compound & space group & method & net spin moment [Bohr magnetons per atom] \\
\hline
LaCeO2Br2 & P4mm & r2SCAN+rVV10 & 0.0 \\